Relaxed structures from a DFT study of N on P's site at the In core of the 90° Shockley partial in InP (F-43m)

They can include metastable forms and reference structures, such as a clean host or a free molecule. Learned potentials proposed many of the starting structures, and made any amorphous part.

The defect in the dipole's cell (In288NP287, charge +1, net moment 1 μB), relaxed in r2SCAN:
576
Lattice="20.4103 -20.5032 0.021 22.9027 20.5032 -0.0398 0 0 16.707" pbc="T T T"
P 11.419 -10.668 0.021
P 21.14 -7.267 0.005
P 28.304 -7.268 0.002
In 8.947 -6.356 0.004
In 23.55 -6.407 0.004
In 30.703 -6.432 0.023
P 30.783 -3.865 0.01
P 37.695 -3.928 -0.001
P 16.48 -3.843 -0.002
P 23.694 -3.845 0
In 18.927 -2.99 0.003
In 26.1 -2.962 -0.007
P 19.33 -0.451 0.008
P 3.539 -0.443 0.042
P 36.887 2.938 -0.007
P 22.058 2.984 -0.005
In 17.356 3.9 -0.01
In 24.478 3.862 -0.01
P 17.435 6.442 0.004
P 24.594 6.418 -0.004
P 31.884 6.361 0.039
In 19.828 7.28 -0.004
In 27.016 7.264 0
In 34.31 7.25 -0.007
P 12.65 9.803 -0.012
P 19.84 9.831 0.003
P 27.053 9.827 -0.007
In 15.045 10.633 0.034
In 22.236 10.692 -0.01
In 29.472 10.685 0.005
P 22.184 13.25 -0.017
P 29.442 13.25 -0.019
In 17.394 14.028 -0.003
In 24.588 14.102 -0.025
In 19.641 17.494 -0.032
In 31.868 3.78 0.114
P 15.008 13.18 0.089
In 14.541 0.596 0.192
In 33.186 -3.087 0.289
P 33.934 -0.614 0.902
In 12.019 0.629 1.388
P 36.007 -0.626 1.742
P 12.736 -3.7 1.929
In 12.668 -6.289 2.03
P 30.048 -0.498 2.007
In 25.376 0.444 1.994
In 40.858 0.45 2.036
P 11.421 3.059 1.998
In 6.781 3.88 1.969
In 13.785 3.961 2.039
In 9.073 7.294 2.028
In 23.231 17.512 2.045
P 22.856 20.061 2.04
P 17.656 -17.503 2.081
In 20.074 -16.651 2.078
P 19.931 -14.099 2.087
P 27.102 -14.08 2.064
In 15.037 -13.268 2.098
In 22.338 -13.25 2.081
P 15.04 -10.687 2.094
P 22.297 -10.694 2.084
P 29.452 -10.672 2.08
In 31.862 -9.891 2.09
In 10.214 -9.762 2.111
In 17.47 -9.828 2.097
In 24.702 -9.849 2.077
P 31.847 -7.355 2.095
P 17.519 -7.26 2.102
P 24.729 -7.289 2.083
P 10.228 -7.172 2.092
In 19.948 -6.411 2.096
In 27.122 -6.425 2.086
P 27.227 -3.866 2.077
P 5.222 -3.82 2.097
P 20.097 -3.849 2.101
In 36.517 -3.139 2.103
In 22.524 -2.977 2.086
In 29.622 -3.04 2.094
In 7.646 -2.939 2.12
In 15.269 -2.937 2.062
P 15.846 -0.439 2.143
P 22.933 -0.434 2.064
In 4.771 0.432 2.106
In 18.236 0.427 2.125
P 4.417 2.975 2.059
P 18.479 2.982 2.084
P 25.699 2.991 2.066
In 35.553 3.722 2.082
In 20.881 3.849 2.086
In 28.157 3.823 2.074
P 35.513 6.32 2.069
P 20.997 6.406 2.088
P 28.24 6.391 2.082
P 13.841 6.488 2.081
In 30.675 7.239 2.131
In 16.249 7.27 2.094
In 23.399 7.277 2.085
P 16.248 9.814 2.117
P 23.434 9.837 2.082
P 30.705 9.822 2.094
In 18.64 10.665 2.094
In 25.845 10.694 2.08
P 18.589 13.217 2.095
P 25.811 13.257 2.069
In 20.975 14.087 2.075
In 28.226 14.121 2.071
P 20.844 16.644 2.056
In 34.228 -6.535 2.224
P 7.237 -0.391 2.192
P 33.038 2.885 2.252
P 34.168 -3.997 2.412
In 32.351 0.417 2.65
P 12.163 -0.388 3.837
In 28.825 0.427 4.039
In 37.092 0.43 3.991
P 13.859 -7.18 4.148
In 11.605 -2.896 4.088
P 26.438 -0.442 4.132
P 39.574 -0.434 4.054
In 1.149 0.435 4.147
P 14.893 2.985 4.126
P 36.871 2.975 4.147
P 7.903 3.13 4.146
In 39.318 3.839 4.128
In 10.295 3.964 4.095
P 10.264 6.495 4.122
P 24.445 16.65 4.139
In 19.644 17.529 4.132
P 21.257 -17.519 4.177
In 23.654 -16.656 4.177
P 16.29 -14.105 4.178
P 23.521 -14.109 4.177
In 18.715 -13.254 4.177
In 25.916 -13.264 4.17
P 11.419 -10.675 4.193
P 18.688 -10.693 4.177
P 25.866 -10.714 4.175
In 28.255 -9.869 4.173
In 13.834 -9.768 4.17
In 21.104 -9.842 4.176
P 21.146 -7.283 4.176
P 28.251 -7.329 4.177
In 30.662 -6.59 4.19
In 16.312 -6.368 4.184
In 23.555 -6.426 4.174
In 9.025 -6.262 4.189
P 30.641 -4.067 4.168
P 23.69 -3.865 4.169
P 37.709 -3.9 4.204
P 16.426 -3.803 4.192
P 9.05 -3.652 4.187
In 3.946 -2.997 4.179
In 18.896 -2.97 4.181
In 26.09 -2.99 4.163
P 3.56 -0.45 4.164
P 19.336 -0.435 4.241
In 14.623 0.424 4.197
In 21.773 0.433 4.18
P 29.354 2.947 4.184
P 22.067 2.984 4.17
In 17.297 3.832 4.169
In 24.489 3.853 4.158
P 17.4 6.39 4.184
P 24.608 6.416 4.167
P 31.88 6.353 4.243
In 19.799 7.248 4.176
In 34.311 7.239 4.163
In 12.663 7.303 4.17
In 27.029 7.276 4.167
P 12.645 9.838 4.177
P 19.827 9.804 4.179
P 27.076 9.846 4.164
In 15.055 10.621 4.213
In 22.223 10.676 4.171
In 29.497 10.725 4.174
P 22.177 13.235 4.163
P 29.503 13.308 4.156
In 17.399 14.047 4.189
In 24.578 14.092 4.156
In 8.266 0.624 4.306
In 31.85 3.773 4.333
P 15.03 13.159 4.266
In 32.927 -3.122 4.491
P 32.25 -0.633 5.129
In 10.961 0.626 5.809
P 30.17 -0.632 5.951
P 36.123 -0.5 6.133
In 40.829 0.436 6.144
In 29.583 -3.127 6.242
In 25.347 0.457 6.247
P 11.413 3.088 6.198
In 13.832 3.879 6.242
In 28.123 3.853 6.245
P 13.831 6.428 6.247
In 9.078 7.286 6.229
P 25.806 13.245 6.242
In 20.976 14.095 6.249
In 28.22 14.104 6.24
P 20.842 16.655 6.224
In 23.23 17.524 6.226
P 22.863 20.075 6.187
P 17.635 -17.513 6.264
In 20.061 -16.664 6.277
P 19.921 -14.108 6.272
P 27.102 -14.073 6.278
In 22.33 -13.26 6.274
In 15.079 -13.223 6.265
P 15.056 -10.655 6.253
P 22.289 -10.703 6.271
P 29.455 -10.675 6.264
In 24.693 -9.859 6.273
In 31.858 -9.871 6.292
In 10.216 -9.768 6.283
In 17.485 -9.818 6.261
P 17.532 -7.258 6.256
P 24.715 -7.3 6.27
P 31.847 -7.333 6.302
P 10.226 -7.176 6.283
In 27.109 -6.452 6.268
In 19.958 -6.41 6.261
In 12.669 -6.306 6.26
P 20.104 -3.854 6.256
P 27.19 -3.899 6.264
P 5.213 -3.838 6.263
P 12.733 -3.715 6.258
In 7.634 -2.955 6.265
In 22.53 -2.986 6.256
In 36.509 -3.048 6.275
In 15.242 -2.913 6.3
P 7.072 -0.436 6.3
P 22.939 -0.444 6.263
In 4.668 0.438 6.263
In 18.081 0.433 6.306
P 4.413 2.986 6.257
P 18.453 2.978 6.268
P 25.68 3.002 6.255
In 20.868 3.837 6.256
In 35.647 3.845 6.275
In 6.781 3.889 6.32
P 20.991 6.398 6.263
P 28.23 6.414 6.263
P 35.562 6.406 6.251
In 16.231 7.252 6.276
In 23.397 7.265 6.254
In 30.662 7.265 6.307
P 16.243 9.799 6.3
P 23.432 9.827 6.257
P 30.7 9.84 6.27
In 18.637 10.65 6.268
In 25.844 10.682 6.253
P 18.597 13.201 6.267
In 34.239 -6.526 6.37
P 15.602 -0.367 6.408
P 33.224 2.943 6.43
P 34.192 -3.983 6.486
In 33.844 0.466 6.821
P 10.53 -0.471 8.077
In 29.122 0.436 8.193
In 37.363 0.404 8.165
In 13.846 -9.801 8.35
In 28.277 -9.82 8.348
P 13.893 -7.228 8.326
In 16.336 -6.397 8.348
P 16.48 -3.84 8.343
P 23.695 -3.845 8.35
In 18.928 -2.988 8.35
In 26.099 -2.961 8.344
In 11.28 -2.944 8.264
P 19.332 -0.45 8.343
P 39.75 -0.454 8.272
P 26.634 -0.432 8.262
In 1.136 0.431 8.339
In 21.746 0.435 8.329
P 36.888 2.938 8.343
P 22.058 2.984 8.345
P 29.389 2.977 8.311
In 10.28 3.92 8.317
In 24.478 3.862 8.341
In 39.304 3.853 8.319
P 24.595 6.418 8.348
P 10.253 6.459 8.316
In 12.655 7.26 8.337
In 34.31 7.25 8.345
P 12.65 9.798 8.344
P 27.053 9.828 8.348
In 22.236 10.694 8.346
P 22.187 13.252 8.339
P 29.441 13.25 8.339
In 24.592 14.106 8.333
P 24.466 16.665 8.314
In 19.642 17.493 8.319
P 21.283 -17.516 8.369
In 23.695 -16.661 8.402
P 16.288 -14.092 8.358
P 23.532 -14.109 8.366
In 25.929 -13.259 8.386
In 18.71 -13.24 8.358
P 11.419 -10.668 8.374
P 18.68 -10.679 8.356
P 25.89 -10.699 8.365
In 21.095 -9.828 8.355
P 21.14 -7.268 8.356
P 28.304 -7.267 8.357
In 8.948 -6.364 8.379
In 23.55 -6.408 8.353
In 30.703 -6.432 8.38
P 30.782 -3.865 8.365
P 37.696 -3.929 8.352
P 8.848 -3.8 8.392
In 3.974 -2.978 8.362
P 3.576 -0.433 8.387
In 8.167 0.451 8.417
P 7.929 3.005 8.432
P 14.96 3.117 8.373
In 17.348 3.903 8.365
P 17.431 6.444 8.366
P 31.884 6.361 8.392
In 19.827 7.281 8.354
In 27.016 7.265 8.354
P 19.84 9.832 8.36
In 15.045 10.63 8.389
In 29.472 10.684 8.361
P 15.008 13.178 8.444
In 17.394 14.026 8.35
In 31.868 3.781 8.465
In 33.185 -3.087 8.643
In 14.523 0.602 8.56
P 33.934 -0.615 9.255
In 12.029 0.612 9.827
P 36.008 -0.628 10.093
P 12.757 -3.721 10.29
In 25.377 0.445 10.345
P 17.639 -17.508 10.436
In 20.05 -16.649 10.439
P 19.922 -14.096 10.443
In 15.036 -13.268 10.448
In 22.329 -13.244 10.448
P 15.04 -10.687 10.444
P 22.291 -10.688 10.441
P 29.449 -10.669 10.435
In 31.861 -9.897 10.447
In 17.468 -9.827 10.446
In 24.691 -9.831 10.439
P 31.846 -7.36 10.45
P 24.724 -7.275 10.439
In 19.947 -6.408 10.445
In 27.12 -6.421 10.439
In 12.676 -6.303 10.386
P 27.225 -3.863 10.431
In 22.523 -2.975 10.434
In 29.622 -3.038 10.448
In 15.283 -2.93 10.413
P 30.047 -0.497 10.361
P 22.933 -0.432 10.41
In 40.856 0.447 10.381
P 11.344 3.03 10.422
P 18.492 2.981 10.442
P 25.701 2.992 10.417
In 35.55 3.721 10.431
In 28.158 3.824 10.426
In 13.722 3.94 10.444
In 20.889 3.851 10.439
P 35.512 6.318 10.42
P 21.002 6.409 10.441
P 28.241 6.392 10.435
P 13.825 6.469 10.444
In 9.054 7.301 10.396
In 23.403 7.281 10.439
P 23.44 9.842 10.436
P 30.706 9.822 10.449
In 25.85 10.704 10.435
P 18.585 13.212 10.449
P 25.822 13.268 10.425
In 20.971 14.084 10.43
In 28.238 14.143 10.43
P 20.84 16.641 10.409
In 23.227 17.509 10.399
P 22.855 20.057 10.377
P 27.115 -14.141 10.469
In 10.216 -9.766 10.469
P 17.519 -7.259 10.451
P 10.234 -7.177 10.457
P 5.243 -3.792 10.462
P 20.097 -3.847 10.45
In 36.516 -3.141 10.455
In 7.658 -2.86 10.527
P 15.874 -0.436 10.48
In 4.767 0.435 10.486
In 18.255 0.425 10.466
P 4.487 2.986 10.482
In 30.676 7.239 10.485
In 16.234 7.259 10.456
P 16.239 9.804 10.473
In 18.632 10.659 10.45
In 34.226 -6.538 10.579
P 7.236 -0.298 10.641
P 33.036 2.885 10.603
In 6.907 3.798 10.682
P 34.167 -4 10.765
In 32.351 0.417 11.004
P 12.273 -0.412 12.21
In 37.09 0.428 12.342
In 11.64 -2.885 12.446
P 39.572 -0.439 12.401
In 28.823 0.428 12.393
P 21.23 -17.524 12.531
In 23.622 -16.665 12.538
P 16.283 -14.104 12.531
P 23.519 -14.11 12.531
In 18.704 -13.249 12.53
In 25.914 -13.246 12.524
P 11.423 -10.68 12.548
P 18.681 -10.689 12.53
P 25.857 -10.7 12.529
In 28.249 -9.863 12.525
In 13.837 -9.772 12.525
In 21.096 -9.834 12.53
P 21.141 -7.275 12.53
P 28.249 -7.324 12.53
P 13.864 -7.186 12.506
In 30.661 -6.59 12.542
In 16.315 -6.369 12.536
In 23.548 -6.412 12.527
In 9.03 -6.24 12.546
P 30.641 -4.067 12.521
P 23.685 -3.854 12.523
P 16.432 -3.804 12.544
In 3.933 -2.994 12.535
In 18.9 -2.97 12.534
In 26.089 -2.987 12.517
P 3.52 -0.459 12.514
P 26.435 -0.439 12.486
In 1.123 0.429 12.496
In 21.781 0.433 12.532
P 29.354 2.947 12.538
P 14.903 2.972 12.486
P 22.078 2.984 12.521
P 36.859 2.972 12.5
N 7.921 3.16 12.515
In 17.297 3.83 12.521
In 39.302 3.839 12.48
In 10.02 3.879 12.481
In 24.497 3.856 12.51
P 10.209 6.431 12.472
P 17.403 6.388 12.538
P 24.613 6.419 12.519
In 19.8 7.247 12.528
In 34.312 7.235 12.516
In 12.614 7.251 12.527
In 27.033 7.281 12.52
P 12.624 9.798 12.531
P 19.827 9.803 12.532
P 27.08 9.852 12.518
In 22.222 10.674 12.525
In 29.501 10.734 12.528
P 22.175 13.232 12.517
P 29.511 13.319 12.511
In 17.389 14.037 12.542
In 24.577 14.089 12.51
P 24.436 16.643 12.492
In 19.638 17.523 12.485
P 37.703 -3.908 12.557
P 9.075 -3.63 12.552
P 19.347 -0.437 12.59
In 14.678 0.404 12.559
P 31.88 6.352 12.596
In 15.034 10.599 12.567
P 15.021 13.142 12.619
In 8.325 0.929 12.692
In 31.85 3.772 12.686
In 32.927 -3.122 12.844
P 32.25 -0.633 13.482
In 10.813 0.668 13.974
P 30.171 -0.631 14.304
In 6.896 3.805 14.349
P 36.126 -0.501 14.488
In 40.818 0.431 14.497
P 11.382 3.106 14.501
P 22.848 20.069 14.542
P 17.612 -17.518 14.615
In 20.03 -16.661 14.621
P 19.911 -14.105 14.622
P 27.114 -14.137 14.581
In 22.32 -13.253 14.616
In 15.077 -13.223 14.622
P 15.056 -10.655 14.611
P 22.282 -10.696 14.622
P 29.45 -10.671 14.613
In 31.855 -9.874 14.642
In 10.218 -9.769 14.634
In 17.484 -9.816 14.618
In 24.682 -9.841 14.619
P 17.531 -7.256 14.612
P 24.71 -7.286 14.621
P 10.232 -7.179 14.629
In 19.956 -6.407 14.618
In 27.108 -6.449 14.622
In 12.673 -6.305 14.616
P 20.103 -3.851 14.614
P 27.189 -3.896 14.618
P 5.219 -3.824 14.608
P 12.744 -3.719 14.619
In 29.583 -3.125 14.594
In 22.528 -2.982 14.615
In 36.509 -3.049 14.629
In 7.619 -2.863 14.583
P 7.01 -0.358 14.57
P 22.936 -0.441 14.623
In 4.62 0.422 14.623
In 25.346 0.458 14.604
P 4.474 2.983 14.552
P 18.471 2.974 14.611
P 25.682 3.003 14.61
In 20.881 3.837 14.606
In 35.645 3.844 14.631
In 13.788 3.886 14.566
In 28.124 3.854 14.6
P 13.832 6.432 14.596
P 20.997 6.398 14.614
P 28.231 6.415 14.617
P 35.561 6.405 14.607
In 9.06 7.293 14.567
In 16.229 7.254 14.624
In 23.401 7.267 14.606
P 23.436 9.828 14.609
P 30.701 9.84 14.622
In 18.634 10.649 14.619
In 25.847 10.687 14.606
P 18.593 13.2 14.62
P 25.811 13.249 14.595
In 20.972 14.092 14.601
In 28.225 14.12 14.592
P 20.834 16.651 14.577
In 23.222 17.519 14.577
P 31.846 -7.336 14.653
In 34.238 -6.529 14.722
In 15.249 -2.92 14.655
In 18.107 0.43 14.663
In 30.663 7.265 14.66
P 16.24 9.799 14.652
P 34.192 -3.984 14.839
P 15.642 -0.381 14.771
P 33.223 2.942 14.785
In 33.845 0.465 15.174
P 10.546 -0.432 16.319
In 29.122 0.436 16.547
In 37.363 0.404 16.523
In 11.267 -2.897 16.594
P 39.75 -0.453 16.633
P 26.634 -0.432 16.617
P 7.937 2.99 16.573
In 10.284 3.925 16.625
P 21.275 -17.516 16.69
In 23.688 -16.663 16.668
P 16.288 -14.092 16.714
P 23.531 -14.11 16.697
In 25.927 -13.26 16.668
In 18.709 -13.24 16.713
P 18.68 -10.679 16.712
P 25.89 -10.699 16.692
In 13.845 -9.799 16.708
In 21.095 -9.828 16.71
In 28.277 -9.821 16.701
P 13.892 -7.225 16.685
In 16.336 -6.399 16.707
P 8.845 -3.793 16.692
In 3.965 -2.982 16.702
In 1.113 0.43 16.696
In 8.17 0.427 16.68
In 21.744 0.435 16.693
P 29.389 2.977 16.667
P 14.973 3.109 16.676
In 39.303 3.853 16.678
P 10.253 6.465 16.651
In 12.655 7.265 16.682
P 24.458 16.66 16.664
